Simulation summary

Crystal & Case & Functional & Remark & Result \\
\hline
substrate-free HfO$_{2}$ film 6 cation layers thick, cut parallel to the (001) plane of the monoclinic P21/c crystal & 2×1 cell, bare, 2 Sc on Hf sites and 1 O vacancy per 53 Å² cell, dopants in the middle layers & one-shot HSE06 on r2SCAN+rVV10 orbitals and geometries & not checked against measurements; the k-mesh can miss a band edge & ionisation energy on the higher-vacuum-level side 8.18 eV; ionization energy of the surface with the lower vacuum level 7.70 eV; electron affinity of the surface with the higher vacuum level 3.28 eV; lower-vacuum-level-side electron affinity 2.80 eV; calculated E$_{gap}$ (counting any surface states) 4.90 eV \\
free-standing (100) AlN slab (bct, P42/mnm) comprising 6 cation layers & Miller indices referred to a 5.3 × 5.3 × 3.1 Å cell, 2×1 surface cell, 2 HF adsorbed per 33 Å² cell on each surface & r2SCAN+rVV10 & not checked against measurements; sensitive to the arrangement of H; the k-mesh can miss a band edge & IP (average of both sides) 8.68 eV; electron affinity referenced to the mean vacuum level of the two surfaces 3.92 eV; calculated E$_{gap}$ (counting any surface states) 4.76 eV \\
slab model of the orthorhombic Pca21 Hf$_{0.5}$Zr$_{0.5}$O$_{2}$ (100) surface (free-standing, 6 cation layers) & P along the c axis, layer-ordered Hf/Zr with one cation species per plane, (1×2) in-plane cell, bare surfaces, 1 Ba on Hf sites and 1 O vacancy per 51 Å², dopants at the film centre & one-shot HSE06 on r2SCAN+rVV10 orbitals and geometries & not checked against measurements; the k-mesh can miss a band edge & ionization energy of the face with the higher pre-doping vacuum level 7.74 eV; IP (face with the lower vacuum level prior to doping) 8.41 eV; EA, face with the higher undoped vacuum level 2.87 eV; EA, face with the lower undoped vacuum level 3.54 eV; calculated E$_{gap}$ (counting any surface states) 4.87 eV \\
a free-standing (111) film of 6 cation layers cut from monoclinic (P21/c) ZrO2 & bare, doped with 2 Y for Zr and 1 O vacancy per 49 Å² cell, dopants in the middle layers & one-shot HSE06 on r2SCAN+rVV10 orbitals and geometries & not checked against measurements; the k-mesh can miss a band edge & ionisation energy on the higher-vacuum-level side 7.85 eV; ionization energy of the surface with the lower vacuum level 7.61 eV; electron affinity of the surface with the higher vacuum level 2.72 eV; lower-vacuum-level-side electron affinity 2.47 eV; calculated E$_{gap}$ (counting any surface states) 5.14 eV \\
unsupported 8-cation-layer HfO$_{2}$ (011) slab cleaved from the antipolar Pbca phase & reference cell for hkl: 10.0 × 5.2 × 5.0 Å, adsorbate loading per face: 6 H$_{2}$O per 72 Å² & r2SCAN+rVV10 & the same calculation in HSE06 missed its lab check; some molecules are loosely bound and turn easily; sensitive to the arrangement of H; the k-mesh can miss a band edge & ionisation potential from the bulk valence band maximum averaged over the two faces 6.17 eV \\
isolated (01-11)-oriented La$_{2}$O$_{3}$ film with 6 cation layers, taken from the hexagonal P-3m1 structure & 3 oxygen each replaced by 2 fluorine on each side per 55 Å² cell, 2×1 in-plane supercell, Miller indices from a 3.9×3.9×6.1 Å cell & one-shot HSE06 on r2SCAN+rVV10 orbitals and geometries & this method missed its lab check; the k-mesh can miss a band edge & ionisation potential from the bulk valence band maximum averaged over the two faces 7.26 eV \\
substrate-free ZrO$_{2}$ film 5 cation layers thick, cut parallel to the (111) plane of the cubic Fm-3m crystal & H$_{2}$O coverage of 2 per 45 Å² on each side & one-shot HSE06 on r2SCAN+rVV10 orbitals and geometries & not checked against measurements; the film left that phase as it relaxed, and what it became depends on the search; sensitive to the arrangement of H; the k-mesh can miss a band edge & IP (average of both sides) 7.71 eV; electron affinity referenced to the mean vacuum level of the two surfaces 1.72 eV \\
(010)-cut slab of θ-Al$_{2}$O$_{3}$ (C2/m) with 10 cationic layers and vacuum on both sides & reference cell for hkl: 11.8 × 2.9 × 5.6 Å, adsorbate loading per face: 6 H$_{2}$O per 64 Å² & r2SCAN+rVV10 & not checked against measurements; sensitive to the arrangement of H; the k-mesh can miss a band edge & IP (average of both sides) 5.80 eV; electron affinity referenced to the mean vacuum level of the two surfaces 1.04 eV; calculated E$_{gap}$ (counting any surface states) 4.77 eV \\
unsupported 6-cation-layer Hf$_{0.5}$Zr$_{0.5}$O$_{2}$ (001) slab cleaved from the antipolar Pbca phase & orientation referred to a 10.0 × 5.2 × 5.1 Å cell, alternate Hf and Zr planes, clean slab, 2 Y replacing Hf and 1 O vacancy per 53 Å² lateral cell, dopants in the second cation plane & one-shot HSE06 on r2SCAN+rVV10 orbitals and geometries & not checked against measurements; includes a lasting rearrangement of the host; the k-mesh can miss a band edge & ionization energy (IE) on the side nearer the dopant atoms 8.60 eV; ionization energy I of the face farther from the dopants 7.49 eV; χ (dopant-side surface) 3.84 eV; far-side electron affinity 2.72 eV; calculated E$_{gap}$ (counting any surface states) 4.77 eV \\
a free-standing (110) film of 6 cation layers cut from rutile (P42/mnm) TiO2 & 2×1 cell, bare, doped with 1 Y for Ti and 1 interstitial H per 38 Å² cell, dopants in the outermost cation layer & r2SCAN+rVV10 & not checked against measurements; the k-mesh can miss a band edge & ionization energy (IE) on the side nearer the dopant atoms 6.38 eV; ionization energy I of the face farther from the dopants 7.62 eV; χ (dopant-side surface) 4.03 eV; far-side electron affinity 5.28 eV; calculated E$_{gap}$ (counting any surface states) 2.35 eV \\
a free-standing (111) film of 2 cation layers cut from non-polar orthorhombic (Pbcn) Hf0.5Zr0.5O2 & indexed on a 4.9 × 5.7 × 5.2 Å cell, Hf and Zr in alternate planes, bare & r2SCAN+rVV10 & not checked against measurements; it may have no barrier to the lower form; only metastable; the k-mesh can miss a band edge & ionisation energy on the higher-vacuum-level side 7.14 eV; ionization energy of the surface with the lower vacuum level 6.93 eV; electron affinity of the surface with the higher vacuum level 2.84 eV; lower-vacuum-level-side electron affinity 2.63 eV \\
unsupported w-ZnO(10-10) film (P6_3mc, 6 cation layers) & (2×1) supercell, clean surfaces, 2 N_O + 1 V_O per 34 Å², dopants in the outermost cation layer & one-shot HSE06 on r2SCAN+rVV10 orbitals and geometries & not checked against measurements; the k-mesh can miss a band edge & ionization energy (IE) on the side nearer the dopant atoms 5.98 eV; ionization energy I of the face farther from the dopants 6.55 eV; χ (dopant-side surface) 4.05 eV; far-side electron affinity 4.62 eV; calculated E$_{gap}$ (counting any surface states) 1.93 eV \\
freestanding ZrO$_{2}$ membrane with (101) faces and 6 cation layers, derived from the tetragonal P42/nmc polymorph & indexed on a 3.6 × 3.6 × 5.2 Å cell, with 2 H2O taken up on each face, doped with 1 Ge for Zr per 45 Å² cell, dopants in the middle layers & one-shot HSE06 on r2SCAN+rVV10 orbitals and geometries & not checked against measurements; sensitive to the arrangement of H; the k-mesh can miss a band edge & IP (average of both sides) 7.66 eV; electron affinity referenced to the mean vacuum level of the two surfaces 1.71 eV; calculated E$_{gap}$ (counting any surface states) 5.95 eV \\
(100)-cut slab of B1-MgO (Fm-3m) with 7 cationic layers and vacuum on both sides & 3x3 cell, bare film, Be-doped at 1 Mg sites, cell area 79 Å², dopants in the 2nd cation layer & one-shot HSE06 on r2SCAN+rVV10 orbitals and geometries & not checked against measurements; the k-mesh can miss a band edge & ionization energy (IE) on the side nearer the dopant atoms 5.96 eV; ionization energy I of the face farther from the dopants 6.27 eV; χ (dopant-side surface) 1.14 eV; far-side electron affinity 1.45 eV; calculated E$_{gap}$ (counting any surface states) 4.82 eV \\
a free-standing (100) film of 6 cation layers cut from polar orthorhombic (Pca21) HfO2 & polar axis c, 1×2 cell, bare, doped with 1 La for Hf and 1 F for O per 51 Å² cell, dopants in the outermost cation layer & one-shot HSE06 on r2SCAN+rVV10 orbitals and geometries & not checked against measurements; the doped film is only metastable; the k-mesh can miss a band edge & ionization energy (IE) on the side nearer the dopant atoms 7.43 eV; ionization energy I of the face farther from the dopants 8.44 eV; χ (dopant-side surface) 1.88 eV; far-side electron affinity 2.90 eV; calculated E$_{gap}$ (counting any surface states) 5.55 eV \\
substrate-free ZrO$_{2}$ film 6 cation layers thick, cut parallel to the (-111) plane of the monoclinic P21/c crystal & bare slab, 2 Lu_Zr + 1 V_O per 44 Å² cell, Lu in the topmost cation layer & r2SCAN+rVV10 & not checked against measurements; the k-mesh can miss a band edge; 4f levels left out & ionization energy (IE) on the side nearer the dopant atoms 6.07 eV; ionization energy I of the face farther from the dopants 6.85 eV; χ (dopant-side surface) 2.16 eV; far-side electron affinity 2.94 eV; calculated E$_{gap}$ (counting any surface states) 3.91 eV \\
freestanding Hf$_{0.5}$Zr$_{0.5}$O$_{2}$ membrane with (101) faces and 6 cation layers, derived from the tetragonal P42/nmc polymorph & indexed on a 3.6 × 3.6 × 5.2 Å cell, Hf and Zr in alternate planes, with 2 H2O taken up on each face, doped with 1 Ge for Hf per 45 Å² cell, dopants in the middle layers & one-shot HSE06 on r2SCAN+rVV10 orbitals and geometries & not checked against measurements; sensitive to the arrangement of H; the k-mesh can miss a band edge & ionization energy of the face with the higher pre-doping vacuum level 7.66 eV; IP (face with the lower vacuum level prior to doping) 7.45 eV; EA, face with the higher undoped vacuum level 1.94 eV; EA, face with the lower undoped vacuum level 1.73 eV; calculated E$_{gap}$ (counting any surface states) 5.72 eV \\
(110)-cut slab of alpha-PbO$_{2}$-type TiO$_{2}$ (Pbcn) with 4 cationic layers and vacuum on both sides & reference cell for hkl: 4.5 × 5.5 × 4.9 Å, adsorbate loading per face: 2 HF per 35 Å² & r2SCAN+rVV10 & not checked against measurements; sensitive to the arrangement of H; the k-mesh can miss a band edge & IP (average of both sides) 8.18 eV; electron affinity referenced to the mean vacuum level of the two surfaces 4.97 eV; calculated E$_{gap}$ (counting any surface states) 3.21 eV \\
unsupported 6-cation-layer HfO$_{2}$ (001) slab cleaved from the antipolar Pbca phase & hkl with respect to a = 10.0 Å, b = 5.2 Å, c = 5.0 Å, bare surfaces, 1 Ti on Hf sites per 52 Å² supercell, dopants in cation layer 2 from the surface & one-shot HSE06 on r2SCAN+rVV10 orbitals and geometries & not checked against measurements; the k-mesh can miss a band edge & ionization energy (IE) on the side nearer the dopant atoms 7.65 eV; ionization energy I of the face farther from the dopants 7.84 eV; χ (dopant-side surface) 3.58 eV; far-side electron affinity 3.78 eV; calculated E$_{gap}$ (counting any surface states) 4.07 eV \\
freestanding Hf$_{0.5}$Zr$_{0.5}$O$_{2}$ membrane with (101) faces and 6 cation layers, derived from the tetragonal P42/nmc polymorph & indexed on a 3.6 × 3.6 × 5.2 Å cell, Hf and Zr in alternate planes, 1×2 cell, bare, doped with 2 La for Hf and 1 O vacancy per 90 Å² cell, dopants in the middle layers & r2SCAN+rVV10 & not checked against measurements; the doped film is only metastable; the k-mesh can miss a band edge & ionization energy of the face with the higher pre-doping vacuum level 7.10 eV; IP (face with the lower vacuum level prior to doping) 7.06 eV; EA, face with the higher undoped vacuum level 2.98 eV; EA, face with the lower undoped vacuum level 2.94 eV; calculated E$_{gap}$ (counting any surface states) 4.12 eV \\
unsupported w-GaN(0001) film (P6_3mc, 10 cation layers) & (2×2) cell, OH⁻(ads) on the (+) face, H⁺(ads) on the (−) face, 3 of each per 35 Å² & one-shot HSE06 on r2SCAN+rVV10 orbitals and geometries & this method missed its lab check; sensitive to the arrangement of H; the k-mesh can miss a band edge & bulk-referenced ionization potential of the positively polarized surface 5.87 eV \\
slab model of the orthorhombic Pca21 ZrO$_{2}$ (100) surface (free-standing, 6 cation layers) & Ps ∥ c, clean 1×2 surface supercell, 1 Nb_Zr and 1 N_O per 51 Å² cell, placed in the surface cation layer & r2SCAN+rVV10 & not checked against measurements; the k-mesh can miss a band edge & ionization energy (IE) on the side nearer the dopant atoms 7.33 eV; ionization energy I of the face farther from the dopants 7.54 eV; χ (dopant-side surface) 3.79 eV; far-side electron affinity 4.00 eV; calculated E$_{gap}$ (counting any surface states) 3.54 eV \\